Calculated properties

Zr2Mo3N5 (space group P-6m2)
functional: PBEsol
formation energy: -0.91 eV/atom

Bi3SbS3Te3 (space group Pm)
functional: r2SCAN
remark: doubtful: it includes the strain energy of another functional's geometry
formation energy: -0.30 eV/atom

Sr3Be3Sb2AsH3 (space group R3)
functional: r2SCAN
formation energy: -0.77 eV/atom

Nb4S5Se3 (space group P3m1)
functional: r²SCAN+D3(BJ)
formation energy: -1.16 eV/atom

GaAl5Sb3As3 (space group P3m1)
functional: PET-OMAD-S (machine-learned potential)
formation energy: -0.22 eV/atom

LaGe2NbO8 (space group I-4m2)
functional: r2SCAN
formation energy: -2.42 eV/atom

TaZr2Mo5 (space group I4/mmm)
functional: PBEsol
formation energy: -0.04 eV/atom

RbNaSe (space group P4/nmm)
functional: PBEsol
formation energy: -1.09 eV/atom

Zn4SSe2Te (space group Amm2)
functional: PBEsol
formation energy: -0.60 eV/atom

BaTa2O6 (space group Pbam)
functional: MACE-MPA-0 (machine-learned potential)
formation energy: -3.18 eV/atom

Hf2SbS (space group R3m)
functional: HSE06
formation energy: -0.95 eV/atom

Li2MgSnTe4 (space group P2/m)
functional: mBEEF
formation energy: -0.64 eV/atom

InSnAs (space group F-43m)
functional: MS2
formation energy: 0.22 eV/atom

SrPb2SnO (space group P4/mmm)
functional: PBEsol
formation energy: -0.83 eV/atom

Ag2SbOF5 (space group Imm2)
functional: PBEsol
formation energy: -1.50 eV/atom

SrLaNi2N2 (space group P-4m2)
functional: PBEsol
formation energy: -0.79 eV/atom

Ba2Al3GaTe8 (space group P-42m)
functional: r2SCAN
formation energy: -1.05 eV/atom

YbMn2Sb2 (space group P-3m1)
functional: vdW-DF2
formation energy: -0.27 eV/atom

BSe (space group R-3m)
functional: rev-vdW-DF2
formation energy: -0.16 eV/atom

barium tin oxide (space group R-3)
functional: LDA
remark: doubtful: it includes the strain energy of another functional's geometry
formation energy: -2.45 eV/atom

Cd3Mg2Te5 (space group R3m)
functional: PET-MAD-S 1.6+D3(BJ) (machine-learned potential)
formation energy: -0.75 eV/atom

CuAgZnSiTe4 (space group I-4)
functional: r2SCAN
formation energy: -0.21 eV/atom

ZrTi2O (space group Cmmm)
functional: PBEsol
formation energy: -1.52 eV/atom

MgLaPd2Si (space group I-4m2)
functional: LDA
formation energy: -0.73 eV/atom